Cl substituting for W at the coincidence interface of tetragonal WSi2(110) with Ti-terminated TiN(111), one solute atom per 0.71 nm², matched at 4:9 surface cells, rotated by 0.2°, TiN strained by 1.2% and 0.4% / DFT-r2SCAN (remark: not checked against measurements; an idealized interface, with no sites tried inside the TiN; the conductor would break within itself first) / ΔE_seg (substitutional site in bulk WSi2 → TiN fracture surface, < 0 if bound) -8.80 eV